Zn interstitial in a-TaN, starting positions at the largest voids, after relaxation, mean over sites | DFT-r2SCAN (remark: this method missed its lab check; a learned potential made the glass; the glass settled further at some sites; an estimate, as the glass settled further at some sites; single hops understate the barrier to diffusion) | solution energy at the easiest hop's saddle (against bulk Zn) 2.75 eV
single Mg adatom on 1L-MoTe₂ | r²SCAN+rVV10 | distance to the nearest Te atom (at its lowest site) 3.20 Å | height above the clean surface's outermost atom (at its lowest site) 2.46 Å | Bader charge (at its lowest site) 0.54 e | magnitude of its Hirshfeld spin moment (at its lowest site) 0.00 μB
pristine In₀.₅Ga₀.₅As(110), etch step HBr(g) → Br (on 1 In) + H (on 1 As) (HBr splitting its H-Br bond, starting over In and As), 1.46 nm² surface cell | rev-vdW-DF2//r²SCAN+rVV10 (remark: not checked against measurements; the alloy is an ordered stand-in) | adsorption energy before reaction (negative if bound) -0.37 eV | reaction energy (from the separated reactants to the product) -1.22 eV | energy of the same dissociation (from the separated reactants to its lowest product found, which may be bonded otherwise than in the equation) -1.32 eV
Ga₂O₃ with an amorphous structure, O atom (neighbours Ga at 1.89 Å (which has 4 O), Ga at 1.91 Å (4 O), Ga at 2.01 Å (5 O); 1.68 Å from the defect) at an O vacancy (charge +2; the missing O was bonded to 3 Ga; nearest metals Ga at 1.6 Å, Ga at 2.0 Å, Ga at 2.1 Å, Ga at 3.6 Å and Ga at 3.6 Å), broadened by 1 eV, energy scale aligned to the experimental peak of ZnO | LAK with a full core hole on r²SCAN geometries (remark: not checked against measurements; a learned potential made the glass; includes a lasting rearrangement of the glass) | peak cross-section of the O K-edge absorption (1st of 2 peaks) 1.18 Mb | peak cross-section of the O K-edge absorption (2nd of 2 peaks) 0.54 Mb
wurtzite GaN (space group No. 186), rhodium substitutional on gallium, charge -1, spin 3/2, about C3v symmetry, nucleus: Ga with 4 N at 1.93 to 1.95 Å, 6.38 Å from the atom with the most spin, mean of 6 alike | r²SCAN on HSE06 geometries | net spin on the atom (in its Voronoi cell) 0.001 electrons
SrO-terminated tetragonal SrTiO₃(001), initially clean, with 9.9 HCl nm⁻² adsorbed, 1.21 nm² surface cell | r²SCAN+rVV10 (remark: a rebuilt layer, which a real surface needn't reach) | mean Bader charge before the modification (lifted surface Sr bonded to 5 Cl of the added atoms) 1.61 e | mean Bader charge after the modification (lifted surface Sr bonded to 5 Cl of the added atoms) 1.63 e
Hf (space group P63/mmc), interstitial Cl, most stable site, Cl next to 6 Hf, Cl taken from Cl2 gas | RPBE on rescaled r²SCAN geometries (remark: not checked against measurements) | solution energy (without zero-point energy) -0.06 eV | solution energy (with zero-point energy from r2SCAN) -0.01 eV
cubic GaP, missing phosphorus atom, μ_tot(q = 0) = 1 μB, μ_tot(q = -1) = 0 μB | HISS (remark: one charge is never the lowest (negative U); one vibration describes it poorly; the carrier moves to other atoms on the way, and a lower barrier may exist; such barriers missed their lab check, and real ones can be far lower) | classical capture barrier from the configuration-coordinate curves (hole capture at charge -1) 1.38 eV | Marcus capture barrier (hole capture at charge -1) 0.12 eV
bare Ta(110), surface Ta atom (bonded to 10 Ta, and to O and C of the adsorbate; 0.1 Å above the adsorbate-free surface's top heavy atom) beside intact adsorbed acetylacetone (enol), coverage 0.81 per nm² | r²SCAN ΔSCF on r²SCAN+rVV10 geometries (remark: its lab check passed, but had no case like this) | core-level Ta 4f7/2 binding energy (from the Fermi level, calibrated to one measured line) 22.23 eV | core-level Ta 4f7/2 binding-energy shift (relative to the substrate's own line) 0.66 eV | initial-state part of the Ta 4f7/2 shift (relative to the substrate's own line) 0.71 eV | final-state (screening) part of the Ta 4f7/2 shift (relative to the substrate's own line) -0.05 eV
Si₂Cl₆(ads) → SiCl₂SiCl₃(ads) + Cl(ads) on Si-terminated CoSi₂(111), CH₂CHCH₂-precovered at 5.4 nm⁻², surface cell area 1.12 nm² | optB88-vdW//rev-vdW-DF2 (remark: the same calculation in rev-vdW-DF2 missed its lab check on clean surfaces' barriers; the surface itself rearranges; the barrier may be too high, as the path starts above the reactants' lowest state; the layer rearranges into a higher form than its reference, and a lower one may exist; the barrier may be too low, as DFT didn't follow the whole path) | activation barrier from the adsorbed reactant 1.25 eV
atomic N adsorbed on α-cristobalite SiO2(101) with 4.9 Si-H per nm², surface coverage 0.61 /nm² | HSE06-D3//r²SCAN+rVV10 (remark: not checked against measurements; at best metastable, as a reacted form is lower in r2SCAN+rVV10; a bond of the surface opens) | adsorption energy (negative if bound) -0.37 eV | adsorption energy (against half a free N2 molecule) 4.53 eV
Ni2Si (space group Pnma), free-standing 1.75 nm thick (001) film, 30 atomic layers, both faces Ni-terminated and cut 0.64 Å above the next Si layer | DFT-r2SCAN (remark: this method missed its lab check on elements' work functions) | work function 4.70 eV
lone Bi atom adsorbed on Cl-covered Si(100)-2×1 (two Cl per dimer, one on each Si atom) | transition-state theory on rev-vdW-DF2 with r²SCAN+rVV10's prefactor (remark: the same calculation in r2SCAN+rVV10 missed its lab check on barriers; the adatom is metastable, as it's lower once it enters or rearranges the surface; only a scale, as the barrier is under 3 kT) | rate per path of hopping in the easiest direction (25 °C) 1e+11 s⁻¹ | rate per path of hopping in the easiest direction (100 °C) 1.3e+11 s⁻¹ | rate per path of hopping in the easiest direction (250 °C) 1.8e+11 s⁻¹ | rate per path of hopping in the easiest direction (400 °C) 2.1e+11 s⁻¹
grain-boundary diffusion of S along the (112̄2)[11̄00] symmetric tilt boundary of hcp Ru | RPBE (remark: the same calculation in r2SCAN missed its lab check) | energy of the substitutional S above the most stable state of S there 0.00 eV | energy of the pair of substitutional S and a vacancy on Ru sites above the most stable state of S there 1.09 eV | energy of the S interstitial or interstitialcy above the most stable state of S there 0.18 eV
hydrogenated a-C containing 36 atom % H (C₉₆H₅₄ supercell), reaction C=C + HBr → C(Br)-CH of one molecule with one C=C bond, at one 1.37 Å bond picked for a low product, with the attacked C bonded to 1 H and 2 C, and the double bond's other C to 3 C at angles of 108° and 127° to the bond | PBE0-D3(BJ) on r²SCAN+rVV10 geometries (remark: the glass is a bond-switching model) | calculated gap of the cell at Γ (before the molecule comes) 3.67 eV | calculated gap of the cell at Γ (in the product) 3.60 eV
non-crystalline In-Ga oxide of metal composition In:Ga = 1:5, H atom (of a hydroxyl; nearest O at 0.979 and 1.74 Å; its O has Ga at 1.93 Å (which has 4 O), In at 2.16 Å (6 O)) at interstitial H (charge -1; as a hydroxyl; nearest metals In at 2.5 Å, Ga at 2.6 Å, Ga at 2.6 Å, In at 3.0 Å and Ga at 3.2 Å) | DFT-r2SCAN (remark: such values missed their lab check, which had only other elements; a learned potential made the glass; metals trap two of the electrons, and in HSE06 such forms are almost never as stable as charge +1) | quadrupole coupling C_Q of ²H 0.245 MHz | field-gradient asymmetry η 0.08
clean Al(111), ordered monolayer of the phosphonic acid C18H39O3P (R-PO(OH)2 → RPO3H* + ½ H2, R = octadecyl) | optB88-vdW on rev-vdW-DF2 geometries (remark: not checked against measurements; a thicker slab binds a little more weakly; a small difference, which magnifies errors) | reaction energy per added molecule (on going from 3.63 to 4.15 per nm², negative if favourable) -4.2 eV | reaction energy per added molecule (on going from 4.15 to 4.84 per nm², negative if favourable) -4.5 eV
fluorinated rutile SnO₂(110) (9.3 F/nm²), reaction Sn* + 4 F* + 2 N2H4(g) → Sn vacancy + SnF4(N2H4)2(g) at a top Sn atom (originally bonded to 5 O and 1 F), 1.29 nm² surface cell | ωB97M-V//r²SCAN+rVV10 (remark: not checked against measurements; sensitive to the slab's thickness) | overall reaction energy per atom removed 3.33 eV
non-crystalline In–Ga–Zn oxide with [In]:[Ga]:[Zn] = 10:1:1, In atom (bonded to 6 O; 3.64 Å from the defect) at interstitial H (charge +1; as a hydroxyl; nearest metals Ga at 2.4 Å, In at 2.6 Å, In at 2.8 Å, In at 2.9 Å and Zn at 3.2 Å) | DFT-r2SCAN (remark: not checked against measurements; a learned potential made the glass; includes a lasting rearrangement of the glass; without the cell's charged background, about 0.2 eV higher per unit of positive charge; with the core hole its sign may differ) | initial-state In 1s binding-energy shift (relative to its element's mean in the defect-free film) -0.13 eV | initial-state In 1s binding-energy shift (relative to the same atom without the defect) 0.18 eV
TaN (space group No. 187), iron substitutional on nitrogen | PBEsol on r²SCAN geometries | magnetic moment of Fe 0 μB
zinc-blende SiGe (space group F-43m), vacancy of Ge next to interstitial O, an ordered alloy, charge 0, C2v symmetry | HSE06 at r²SCAN's lattice | mean distance from O to 2 Si neighbours (for the defect's O, 64-site cell, one k-point) 1.685 Å
reaction MoCp2* → Mo(cyclo[CCHCHCHCH])(Cp)* + H* on Mo/Si-terminated tetragonal MoSi2(110) | harmonic transition-state theory on optB88-vdW//rev-vdW-DF2 (remark: the same calculation in rev-vdW-DF2 missed its lab check on barriers) | log10 of the forward rate constant in s⁻¹ (200 °C) 9.7 | log10 of the forward rate constant in s⁻¹ (300 °C) 10.3 | log10 of the forward rate constant in s⁻¹ (400 °C) 10.7
gaseous VBr2, name: vanadium dibromide | binary-encounter-Bethe (BEB) theory on Hartree-Fock orbitals with an ωB97M-V threshold (remark: not checked against measurements) | total electron-impact ionization cross section at 10 eV 0.0379 Å² | total electron-impact ionization cross section at 12 eV 0.477 Å² | total electron-impact ionization cross section at 15 eV 2.58 Å² | total electron-impact ionization cross section at 20 eV 5.57 Å² | total electron-impact ionization cross section at 30 eV 8.90 Å² | total electron-impact ionization cross section at 50 eV 11.1 Å²
ordered Mg₀.₁₂₅Zn₀.₈₇₅Se (space group No. 216), indium substitutional on zinc, chemically ordered alloy, 4b site, 4 Se neighbors, mean bond length 2.47 Å | DFT-r2SCAN | Bader charge of the In atom (defect charge +1) 1.18 e
β-Si₃N₄(0001) with surface densities of 6.0 nm⁻² for NH₂ and 6.0 nm⁻² for NH, band of the twist of NH2 bonded to Hf and Si (mixed with the wag of NH2 bonded to Hf and Si; 2 modes per cell) at the reacting site before the step N-HfCl3* + N2H4 → N-HfCl2(NHNH2)* + HCl (earlier: HfCl4 binds at N-H and loses Cl as HCl), cell area 1.5 nm² | r²SCAN+rVV10 (remark: such values missed their lab check in r2SCAN+rVV10) | harmonic wavenumber (intensity-weighted mean) 972 cm-1 | harmonic wavenumber with D in place of H 743 cm-1
the reaction Mo(cyclo[CCHCHCHCH])(Cp)* → Mo(Cp)* + cyclo[CCHCHCHCH]* on Mo/N-terminated β-Mo2N(001) | r²SCAN+rVV10//rev-vdW-DF2 (remark: the same calculation in rev-vdW-DF2 missed its lab check; an adsorbate's ring lies on the surface, and has nearly left its metal; the saddle has no imaginary mode on a rigid slab; the barrier may be too low, as DFT didn't follow the whole path; the barrier may be far too high, as the path may not begin at the reactant's lowest pose) | activation barrier from the adsorbed reactant 1.40 eV
3C-SiC, iron substitutional on silicon, μ_tot(q = +1) = 3 μB, μ_tot(q = 0) = 4 μB | DD-r²SCAN | mass-weighted displacement ΔQ between the charge states (+1/0) 0.72 amu^½ Å | largest displacement of an atom between the charge states (+1/0) 0.05 Å
interstitial O in amorphous In-Ga-Zn oxide (In:Ga:Zn = 1:2:1), at a site where it rests at charge 0 as a peroxide ion, with O bonded to In at 2.11 Å, In at 2.21 Å, and O bonded to Zn at 2.03 Å, Zn at 2.21 Å, In at 2.25 Å | HISS (remark: a learned potential made the glass; not checked against measurements, and a related check on crystals missed; a single hole may be bound too weakly; one site in one model) | effective correlation energy U -1.67 eV
non-crystalline In-Ga oxide of metal composition In:Ga = 1:2, In atom (bonded to 5 O; to 6 O without the defect; 2.50 Å from the defect) at an O vacancy (charge 0; the missing O was bonded to 2 In and 1 Ga; nearest metals Ga at 1.4 Å, In at 2.1 Å, In at 2.5 Å, Ga at 2.9 Å and Ga at 3.3 Å) | DFT-r2SCAN (remark: not checked against measurements; a learned potential made the glass; with the core hole its sign may differ) | initial-state In 1s binding-energy shift (relative to its element's mean in the defect-free film) -0.38 eV | initial-state In 1s binding-energy shift (relative to the same atom without the defect) 0.33 eV
near-interface V_O–N complex for SiO₂ on Si₀.₇₅Ge₀.₂₅(001) pseudomorphically strained to Si, 0.3 angstroms inside the Si₀.₇₅Ge₀.₂₅ from interface 1 | TASK (remark: one site in one model; shallow levels aren't counted) | stable charge across the gap of Si0.75Ge0.25 -1 e
H interstitial in amorphous In-Ga-Zn-O (In:Ga:Zn = 2:1:2), sample average | HSE06 + transition-state theory with r²SCAN prefactors (remark: a learned potential made the glass; the activation energy is too high, to judge by measurements) | log10 of the defect's diffusivity in cm²/s (charge +1, at 100 °C) -18.0
P vacancy near the interface of Al₂O₃ on InP(001) with In surface termination, 1.9 Å into the InP from interface 2, the lower cation-terminated (001) face of InP against Al2O3, at a site bonded to 4 In | DFT-HSE06 (remark: one site in one model; one charge is only metastable; this method missed its lab check; includes rebonding) | vertical level above valence band of InP (charge -2 to -1) 1.31 eV | relaxation energy after the vertical transition (charge -2 to -1) 0.48 eV | mass-weighted displacement ΔQ between the charge states (-1/-2) 18.9 amu^½ Å